First-principles data

A surface O atom (bonded to H and Zn, and to Sn of the adsorbate; donating an H bond to O; 0.6 Å above the adsorbate-free surface's top heavy atom) beside the adsorbed product of the step O-H* + Sn(iPr)(NMe2)3 → O-Sn(iPr)(NMe2)2* + HNMe2 on hydroxyl-covered wurtzite-type ZnO(0001) bearing 5.6 bridge-bonded OH groups per square nanometer (at a coverage of 0.92/nm²) was studied in r²SCAN ΔSCF on r²SCAN+rVV10 geometries (remark: its lab check passed, but had no case like this; the slab has an unscreened polarization field; the slab's own field lowers the top's lines by roughly 0.2 eV against the substrate's; the product may have lower forms), where its EB(O 1s) (adsorbate-free surface E_vac = 0, calibrated to one experimental line) equals 534.81 eV, its ΔEB(O 1s) relative to the substrate line equals 1.53 eV and its O 1s initial-state shift vs. the substrate line equals 0.66 eV. Within DFT-LDA, Al,Mo-codoped polar orthorhombic HfO₂ (Pca2₁) with 12.5% Al and 6.25% Mo on the cation sites (0 GPa, one Hf₂₆Al₄Mo₂O₆₄ quasirandom supercell, spatially uniform +P to −P switching, tetragonal pathway) (remark: not checked against measurements; the tetragonal structure is distorted) is found to have a polarization switching barrier of 27.3 meV per formula unit, an energy of the switched state relative to the initial state, with the dopant sites unchanged of -13.8 meV per formula unit and a switched charge density along c divided by two (Ps) of 47.2 μC/cm2. Within r2SCAN meta-GGA, a free-standing 3 nm thick (10-10) film of Pd2Al3 (space group P-3m1) (25 atomic layers, both faces Al-terminated, 300 K, current along [1-210], by projection on atomic spheres) is found to have a layer-resolved ballistic conductance fraction (layer 13 from the top, Al plane) of 0.9 %. The (Hᵢ + Mg(Al)) complex in corundum (aluminum oxide) (total magnetic moment 1 μB for q = -1 and 0 μB for q = -2, metastable configuration at q = -1) was studied in HSE06 + one-dimensional multiphonon theory (remark: one charge is never the lowest (negative U); the pair isn't bound at some charges; such values missed their lab check badly, and real capture can be far faster), where its electron capture cross section by direct multiphonon emission at room temperature for the defect in charge state -1 equals 5.2e-16 cm², its electron capture cross section by direct multiphonon emission at 150 K for the defect in charge state -1 equals 1.3e-16 cm², its electron capture cross section by direct multiphonon emission at 450 K for the defect in charge state -1 equals 9.3e-16 cm², its electron capture coefficient Cn at room temperature by direct multiphonon capture, initial charge state -1 equals 9.8e-09 cm³/s and its Eσ for electron capture near 300 K, initial charge state q = -1 equals 0.04 eV. Within RPBE//rev-vdW-DF2, Zr(CH₃)F₃_ads + H_ads → ZrF₃_ads + CH₄_ads on the Al-terminated D023-ZrAl₃(110) surface (remark: this method puts whole depositions too far uphill) is found to have a ΔE_rxn (species adsorbed separately) of -0.03 eV. The (Naᵢ + Sn(Si)) complex in low quartz (silica) (charge 0, spin 1/2, about C1 symmetry, nucleus: O with 2 Si at 1.61 to 1.62 Å, 3.46 Å from the atom with the most spin) was studied in HSE06 hybrid DFT, where its ¹⁷O isotropic hyperfine coupling constant equals -14.0 MHz, its ¹⁷O anisotropic HFCC A_aniso (A∥ = A_iso + 2A_aniso) equals -1.73 MHz, its ¹⁷O quadrupole coupling constant equals -5.43 MHz, its EFG asymmetry (Vxx − Vyy)/Vzz equals 0.22, its spin density integrated over the atom's Voronoi cell equals 0.032 electrons and its net s-electron spin within the atom's projector augmented-wave sphere equals 0.002 electrons. c-Ge (Fd-3m) at a substitutional Mg doping level of 6.8×10²⁰ cm⁻³ (atomic fraction 1.56%) (neutral dopants in a periodic supercell, undoped r2SCAN lattice parameters, without SOC, CBM taken at L) was studied in HSE06 on r²SCAN geometries (remark: this method missed its lab check; the band edge that is followed isn't the host's outermost in this method), where its calculated Δ(EC − EV) on doping for the host-like band edges equals -0.185 eV. Within RPBE//rev-vdW-DF2, the reaction Ti(CH3CH(CH3)O)2* + H* → Ti(CH3CH(CH3)O)* + CH3CH(CH3)OH* on Si/Ti-terminated Ti5Si3(0001) (remark: this method puts whole depositions too far uphill; the program warned about an electronic state) is found to have a ΔE_rxn (species adsorbed separately) of 2.15 eV. tetragonal (P42/nmc) HfO2 with N on 3.12% of the anion sites and compensating vacancies on 1.56% of the O sites (clamped to the polar phase's (001) plane at -2% biaxial strain, in its own lowest orientation, Hf32O61N2 cell) was studied in DFT (PBEsol) (remark: not checked against measurements; the tetragonal cell is distorted, and is tetragonal only on average), where its shortest cell edge in the pseudocubic setting equals 4.919 Å, its length of the middle pseudocubic axis equals 5.120 Å and its largest of the three pseudocubic cell lengths equals 5.181 Å. Within harmonic transition-state theory on RPBE//rev-vdW-DF2, the reaction Al(hfac)(CH3)2* → Al(hfac)(CH3)* + CH3* on Al/Cu-terminated θ-CuAl2(101) (hfac: hexafluoroacetylacetonate) (remark: the barrier may be far too high, as the top wasn't joined to the reactant; no saddle, as the path falls straight to the products; the reactant is unbound in this method, so this means little) is found to have a log10 of the forward rate coefficient in s⁻¹ at 200 °C of 3.2, a log10 of the forward rate coefficient in s⁻¹ at 300 °C of 4.8 and a log10 of the forward rate coefficient in s⁻¹ at 400 °C of 5.9. An O atom (bonded to 2 In and 1 Ga; to 1 In, 1 Ga and 1 Zn without the defect; 2.58 Å from the defect) at an O vacancy with one H 2.2 Å away (charge -1; as H on metal; the missing O was bonded to 2 In and 1 Zn; the metals nearest to the vacant site are Zn at 1.7 Å, In at 2.0 Å, In at 2.4 Å, Zn at 2.9 Å and Ga at 3.5 Å) in amorphous multicomponent oxide with In, Ga and Zn cations in a mole ratio of 2:1:2 was studied in LAK on r²SCAN geometries (remark: such values missed their lab check; a learned potential made the glass; metals trap two of the electrons, and in HSE06 such forms are almost never as stable as charge +1), where its ¹⁷O QCC (C_Q) equals 4.67 MHz. The point defect La(Hf) in ferroelectric orthorhombic hafnia (charge +2, spin 3/2, about C1 symmetry, nucleus: O with 2 Hf at 2.09 to 2.10 Å, 1 O at 2.26 Å and 1 La at 2.44 Å, 4.39 Å from the atom with the most spin) was studied in r²SCAN on HSE06 geometries (remark: a lower, rearranged state exists; the ground state is unsure; the defect's images may have set the spin's place; the electron may be partly the host's own), where its ¹⁷O quadrupole coupling constant equals -6.72 MHz and its spin density integrated over the atom's Voronoi cell equals 0.426 electrons. Within DD-r²SCAN, the (Hᵢ + Sn(Ga)) complex in wurtzite gallium nitride (space group No. 186) (total magnetic moment 1 μB for q = +1 and 0 μB for q = 0, metastable configuration at q = 0) (remark: one charge is never the lowest (negative U); such values missed their lab check) is found to have a Franck–Condon energy EFC in final charge state +1, from the ground-state geometry of initial charge state 0 of 0.81 eV, a Huang–Rhys S of the final charge state +1 after a vertical transition at the geometry of charge state 0 of 21, an effective vibrational quantum ħΩ at charge +1 along the generalized coordinate Q between charge states +1 and 0 of 35 meV, a Franck–Condon energy EFC in final charge state 0, from the ground-state geometry of initial charge state +1 of 0.85 eV, a Huang–Rhys S of the final charge state 0 after a vertical transition at the geometry of charge state +1 of 20 and an effective vibrational quantum ħΩ at charge 0 along the generalized coordinate Q between charge states +1 and 0 of 38 meV. a (100) slab in vacuum with 6 cation layers cleaved from bulk α-PbO₂-type TiO₂ (space group Pbcn) (indexed with a = 4.5 Å, b = 5.5 Å, c = 4.9 Å, coverage of 1 H₂O per 27 Å² on each surface) was studied in one-shot HSE06 on r²SCAN+rVV10 orbitals and geometries (remark: not checked against measurements; sensitive to the arrangement of H; one-shot gaps come out too wide in this compound; the k-mesh can miss a band edge), where its average bulk-based EA of the two surfaces equals 3.50 eV. The reaction OH(surface) + HBr(g) → Br(surface) + H2O(g) on hydroxylated MgO(111) with 3.3 of its 13.1 bridging OH groups per nm² replaced by Br (periodic surface cell, 0.92 nm² in area) was studied in rev-vdW-DF2//r²SCAN+rVV10 (remark: not checked against measurements), where its mean reaction energy between zero coverage and this coverage equals -0.06 eV and its average ΔE of reaction over the coverage range from 1.1 per nm² to the present coverage equals 0.09 eV. Within r²SCAN on r²SCAN+rVV10 geometries, reacted MoF6 (split into F4Mo (on Al and N) and 2 × F (on Al)) on clean (101̄0) surface of AlN (at a coverage of 1.08/nm²) (remark: other products may be lower) is found to have a change in vacuum level on adsorption (after minus before) of 1.68 eV.